Simulation summary

gaseous SbCl3(PH3), name: trichloro(phosphine)antimony by B2GP-PLYP-D3(BJ)//ωB97X-D3(BJ) (remark: not checked against measurements) -> IP_vert 9.74 eV, EA_vert 0.29 eV, EA_ad (anion is a loosely bound fragment complex) 1.77 eV, anion vertical detachment energy (anion consists of loosely bound fragments) 3.63 eV
Rh(111) with adsorbed PF$_2$O by rev-vdW-DF2 (remark: this method missed its lab check) -> formation energy ΔE$_f$ with respect to gaseous H$_2$O, PH$_3$, HF and H$_2$ -2.93 eV
amorphous InGaZnO4 of low density (5.53 g/cm³), O atom (neighbours Zn at 1.95 Å (which has 4 O), Zn at 1.95 Å (4 O), Zn at 2.02 Å (4 O), Zn at 2.04 Å (4 O); 3.45 Å from the defect) at an O vacancy (charge 0; the missing O was bonded to 1 In, 1 Ga and 1 Zn; nearest metals Zn at 1.4 Å, Ga at 1.7 Å, In at 1.9 Å, Zn at 2.8 Å and Zn at 3.4 Å) by LAK with a full core hole on r²SCAN geometries (remark: such values missed their lab check; a learned potential made the glass) -> ΔE$_{onset}$ (O K-edge XAS, relative to the same atom without the defect) -0.14 eV, shift of the intensity-weighted mean energy of the O K-edge absorption vs. the same atom with the defect absent 0.30 eV
Ni(111) with adsorbed Zn(C$_2$H$_5$)$_2$ by optB88-vdW//rev-vdW-DF2 (remark: the same calculation in rev-vdW-DF2 missed its lab check; some starts fell apart, so it may be short-lived) -> E$_{ad}$ (negative = bound) -1.20 eV, reaction energy of formation from solid zinc, gaseous CH$_4$ and gaseous H$_2$ 2.51 eV
amorphous SiO$_2$ with 4.1 OH per 100 Å² of surface, reaction WF6 → WF5* + F* (opening one of the surface's Si-O bonds), surface cell area 1.45 nm², p = 10 Pa by transition-state theory on optB88-vdW//r²SCAN+rVV10 (remark: r2SCAN+rVV10 missed its lab check on sticking probabilities; one patch of a glass that a learned potential made; the slab has a lower form; with estimated vibrations) -> log10(k/s⁻¹) from the adsorbed state at 250 °C 1.4
gas-phase reaction Se(NEt2)2 + NH3 → Se(NH2)(NEt2) + HNEt2 by transition-state theory on ωB97M(2)//ωB97M-V (remark: not checked against measurements; the barrier from the reactants' complex may be much higher) -> log10 of the effective first-order rate constant in s⁻¹ for 100 Pa of coreactant at 200 °C -13.6, log10 of the effective first-order rate constant in s⁻¹ for 100 Pa of coreactant at 300 °C -10.9, log10 of the effective first-order rate constant in s⁻¹ for 100 Pa of coreactant at 400 °C -9.0
an isolated pair of neutral Pt and Bi atoms, lowest electronic state found, head-on collision, by centre-of-mass energy by scalar-relativistic MP2 (remark: not checked against measurements) -> closest-approach distance at 300 eV 1.064 Å
centrosymmetric orthorhombic (Pbcn) HfO$_2$ with Ce dopants on 12.5% of the metal sites, 0 GPa, Hf$_{28}$Ce$_4$O$_{64}$ quasirandom supercell, single configuration by r2SCAN (remark: not checked against measurements) -> calculated bandgap energy (counting any defect levels) 2.37 eV
loss of one H atom from adsorbed PH$_2$ to the Al/Ni-terminated NiAl(110) surface, leaving PH* and H* by harmonic transition-state theory on optB88-vdW//rev-vdW-DF2 (remark: the same calculation in rev-vdW-DF2 missed its lab check on barriers) -> log10(k$_1$/s⁻¹), forward step, T = 200 °C 10.9, log10(k$_1$/s⁻¹), forward step, T = 300 °C 11.3, log10(k$_1$/s⁻¹), forward step, T = 400 °C 11.6, log10 of the site-normalized backward rate constant in s⁻¹ at unit coverages, 300 °C 6.3
amorphous In$_2$O$_3$, O atom (neighbours In at 2.04 Å (which has 4 O), In at 2.22 Å (6 O), In at 2.29 Å (6 O), In at 2.42 Å (6 O); 3.42 Å from the defect) at an O vacancy (charge +1; the missing O was bonded to 4 In; nearest metals In at 2.0 Å, In at 2.2 Å, In at 2.3 Å, In at 2.7 Å and In at 3.4 Å) by LAK on r²SCAN geometries (remark: not checked against measurements; a learned potential made the glass; it may ionize in a larger cell; this form is never the stable one in HSE06) -> Fermi contact coupling A$_{iso}$ of ¹⁷O -22.5 MHz, smallest-magnitude principal component of the oxygen-17 hyperfine interaction -15.4 MHz, ¹⁷O hyperfine coupling A$_{yy}$ (intermediate-magnitude principal value) -15.7 MHz, ¹⁷O hyperfine coupling A$_{zz}$ (largest-magnitude principal value) -36.3 MHz
gaseous CoHCl, name: chlorohydridocobalt by ωB97M-V//ωB97X-D3(BJ) (remark: not checked against measurements) -> IP_vert 10.85 eV, adiabatic IE with rearrangement upon ionization 8.47 eV, EA_vert 2.07 eV, EA_adiab 2.09 eV, vertical detachment energy (VDE) of the anion 2.12 eV
pristine (010) facet of Pnma NiSi (smallest lattice constant b), Cl atom (bonded to Si of the surface) of reacted PCl3 (split into Cl2P (on Ni and Si) and Cl (on Si)), surface coverage 0.89 nm⁻² by r²SCAN on r²SCAN+rVV10 geometries (remark: the thin slab distorts; the surface is metastable, as it has a lower form; other products may be lower) -> ground-state q$_{Bader}$(Cl) -0.76 e, Bader charge of Cl with the core hole (hole charge included) -0.08 e, increase in the adsorbate's Bader electron population with the core hole (an overestimate of the charge transfer) 0.40
an O vacancy with added H near the interface of amorphous HfO2 on amorphous In3GaZn2O8, 6.4 Å into the amorphous In3GaZn2O8 from interface 1 by HSE06 (remark: one site in one model; a lower structure may be missing; the passivant doesn't stay bonded at the defect; a nearby site is lower; a lower state of another sort isn't counted; not checked against measurements) -> binding energy versus interstitial H 6.3 Å into amorphous In$_3$GaZn$_2$O$_8$, positive if bound, p-type limit with E$_F$ at the a-In$_3$GaZn$_2$O$_8$ VBM -0.33 eV, binding energy of H relative to interstitial H at 6.3 Å into the amorphous In$_3$GaZn$_2$O$_8$, positive for bound, E$_F$ at the a-In$_3$GaZn$_2$O$_8$ midgap -0.33 eV, binding energy (positive if bound) relative to interstitial H 6.3 Å into the amorphous In$_3$GaZn$_2$O$_8$, Fermi level at the CBM of amorphous In$_3$GaZn$_2$O$_8$ -0.33 eV
reaction Ru(tmm)(CO)3* → Ru(CO)3* + tmm* on Ru(0001) precovered with 7.5 NH per nm², 1.59 nm² cell, tmm: trimethylenemethane by RPBE//rev-vdW-DF2 (remark: the barrier may be too high, as the path starts above the reactants' lowest state; DFT didn't follow the whole path) -> transition-state level on the energy profile, with the gas-phase reactant as zero 1.87 eV
near-interfacial V_In defect containing 2 added H atoms, a-Al$_2$O$_3$ on a-In$_3$GaZn$_2$O$_8$, a-In$_3$GaZn$_2$O$_8$ side of interface 1, d = 2.3 Å by HSE06 (remark: one site in one model; shallow levels aren't counted) -> equilibrium charge state for E$_F$ = E$_{VBM}$ of a-In$_3$GaZn$_2$O$_8$ 2 e, equilibrium charge state at E$_F$ = E$_C$ in a-In$_3$GaZn$_2$O$_8$ -1 e
amorphous multicomponent oxide with In, Ga and Zn cations in a mole ratio of 2:1:1, Ga atom (bonded to 4 O at 1.81 to 1.92 Å) (the lower in coupling of 2 such), pristine, quenched model 5 by r²SCAN with semicore states (remark: such values missed their lab check; a learned potential made the glass) -> C_Q(⁷¹Ga) -20.4 MHz
hexagonal ZrRhSn (No. 189), r²SCAN geometry by PBEsol + Boltzmann transport with a constant relaxation time (remark: the same calculation in r2SCAN missed its lab check on Hall coefficients for a constant mean free path; so anisotropic that a polycrystal's value can lie far from the mean) -> weak-field ordinary Hall coefficient at 295 K with the magnetic field along the a axis 10.7 ×10⁻¹⁰ m³/C, initial slope dρ_H/dB of the ordinary Hall resistivity at 295 K for B ∥ c (negative if electron-like) 17.4 ×10⁻¹⁰ m³/C, orientation-averaged normal Hall coefficient at 295 K (low field, negative for n-type conduction) 12.9 ×10⁻¹⁰ m³/C
gaseous B(SiMe3)Cl2, name: dichloro(trimethylsilyl)borane by ωB97M-V//ωB97X-D3(BJ) (remark: not checked against measurements) -> IP_vert 9.70 eV, adiabatic ionization potential 8.80 eV, EA_vert 0.12 eV, EA_adiab 0.54 eV, vertical detachment energy (VDE) of the anion 1.07 eV
2×1-reconstructed silicon (001) surface passivated with chlorine, reaction BH3(g) + Cl* → BH2* + HCl(g) (exchange with a surface group; the two bonds swap partners) at a surface Si atom, slab area 2.36 nm² per cell by r²SCAN+rVV10 (remark: its k-points omit Γ, so the gap may be too wide) -> pre-reaction HOMO level of the slab relative to E$_{vac}$ -6.37 eV, vacuum-aligned lowest empty level of the slab before the surface reaction -4.53 eV, post-reaction HOMO level of the slab relative to E$_{vac}$ (any gaseous by-product removed) -6.32 eV
scandium trialuminide (Al$_3$Sc), (112) face, L12 structure, unreconstructed, vicinal to (111), lowest-energy edge termination in PBEsol at midway chemical potentials, whose least coordinated atom is Sc with 7 neighbours, with 0.33 more Sc atoms per period than the crystal and its terraces would have by PBEsol (remark: not checked against measurements) -> electron work function 3.88 eV
W (Im-3m), Ti migration by the vacancy mechanism, path: the lowest for long-range travel, on W's site, paired with a vacancy of W by PBEsol -> diffusion barrier 1.79 eV
amorphous In-Ga-Zn oxide (In:Ga:Zn = 1:1:4), In atom (bonded to 5 O at 2.05 to 2.24 Å), defect-free, quenched sample 1 by r2SCAN (remark: such values missed their lab check, which had only other elements; a learned potential made the glass) -> ¹¹⁵In quadrupole coupling C_Q (eQV_zz/h) 327 MHz, asymmetry parameter η of the electric field gradient tensor 0.61
amorphous In-Ga-Zn oxide (In:Ga:Zn = 1:4:1), O atom (bonded to 1 In and 2 Ga; 3.29 Å from the defect) at an O vacancy holding one H (charge -1; as H on metal; the missing O was bonded to 1 In and 2 Ga; nearest metals Ga at 1.7 Å, In at 1.8 Å, Ga at 2.3 Å, Ga at 3.2 Å and Ga at 3.3 Å) by r2SCAN (remark: not checked against measurements; a learned potential made the glass; metals trap two of the electrons, and in HSE06 such forms are almost never as stable as charge +1; without the cell's charged background, about 0.2 eV higher per unit of positive charge; with the core hole its sign may differ) -> initial-state O 1s binding energy relative to the average for oxygen in the defect-free film -0.20 eV, O 1s binding energy shift without final-state effects, relative to the same atom in the absence of the defect -0.19 eV
wurtzite zinc oxide, nitrogen atom occupying an oxygen lattice site complexed with a nitrogen atom occupying an oxygen lattice site, charge -1, spin 1/2, about Cs symmetry, nucleus: O with 4 Zn at 1.97 to 2.00 Å, 3.25 Å from the atom with the most spin, mean of 2 alike by PBEsol on HSE06 geometries -> ¹⁷O isotropic hyperfine coupling constant -2.97 MHz, ¹⁷O anisotropic hfi parameter (A∥ − a)/2 -3.19 MHz, ¹⁷O quadrupolar coupling constant C$_Q$ 0.20 MHz, local spin population from Voronoi analysis 0.019 electrons
aqueous Si-N scission with the HF/H$_3$O⁺ pair as the etchant (Si(CH$_3$)$_2$(NH$_2$)-NHSiH$_3$ cluster for SiCN), reactants plus 3 explicit H2O, preformed etchant complex conc. 1 M, associative mechanism by ωB97M-V/C-PCM//B3LYP-D4 (remark: this method missed its lab check; ωB97M-V's Si-N barriers are far below those from measured etch rates) -> Δ‡G at 25 °C (greatest increase from the reactants or any preceding local minimum) 31.5 kJ mol⁻¹, log10(k$_{Eyring}$/s⁻¹) per bond at 25 °C with 1 mol/L pre-associated etchant 7.3
gas-phase dissociation Ge(NHMe)4 → Ge(NHMe)3 + NHMe by B2GP-PLYP-D3(BJ)//ωB97X-D3(BJ) (remark: not checked against measurements) -> 0 K bond dissociation energy 3.44 eV
cleavage of adsorbed CHC into CH* and C* at the γ-TiAl(110) surface terminated by Al atoms by harmonic transition-state theory on RPBE//rev-vdW-DF2 -> log10(k$_1$/s⁻¹), forward step, T = 200 °C 3.6, log10(k$_1$/s⁻¹), forward step, T = 300 °C 5.3, log10(k$_1$/s⁻¹), forward step, T = 400 °C 6.5, log10 of the site-normalized backward rate constant in s⁻¹ at unit coverages, 300 °C 4.2
pristine TiN(100), reaction aniline → C6H6N* + H* (by C-H scission, on the surface's metal atoms), simulation cell cross-section 1.16 nm² by r²SCAN+rVV10 (remark: this method missed its lab check on barriers) -> transition-state energy relative to the adsorbed state 1.49 eV, apparent activation energy relative to the separated reactants 0.15 eV
aqueous Si(SiH3)3-H, before any attack on the bond shown by the dash by ωB97M-V/SMD//B3LYP-D4 -> Si-H Wiberg bond order (bond to the leaving group) 0.96, IAO charge on the central Si atom 0.00 e, IAO charge on the leaving H -0.09 e, HOMO energy level (E$_{HOMO}$) -9.767 eV, E(LUMO) (may correspond to a diffuse state) 1.078 eV
F on O's site in amorphous In-Ga-Zn oxide (In:Ga:Zn = 4:2:3) by r2SCAN (remark: a learned potential made the glass; not checked against measurements; the sites that gave a value needn't be typical) -> standard deviation over sites of the reaction energy for filling the O vacancy from ½F$_2$ (charge +2 when empty, +1 when filled, Fermi level at the CBM) 0.29 eV
an isolated pair of neutral P and Zr atoms, lowest electronic state found, classical scattering by the repulsive part of the potential, by centre-of-mass energy by scalar-relativistic CCSD(T) (remark: not checked against measurements) -> σ$_{MT}$(E = 100 eV) 3.92 Å², σ$_{MT}$(E = 300 eV) 2.34 Å², σ$_{MT}$(E = 1000 eV) 1.12 Å², σ$_{MT}$(E = 3000 eV) 0.535 Å²
the reaction Ir(EtCp)(cod)* → Ir(cod)* + (EtCp)* on Ir(111) precovered with 3.7 NH per nm², 1.61 nm² cell, cod: 1,5-cyclooctadiene by rev-vdW-DF2 (remark: the search may have missed a lower arrangement of the layer; the saddle is mainly another motion than the bond's breaking) -> iridium-carbon distance in the activated complex (bond being broken) 2.17 Å, abs(ν$_{imag}$) at the TS, rigid slab 54 1/cm, transition-state net Bader charge of the adsorbate 0.13 e, ZPE difference between transition state and initial state -0.13 eV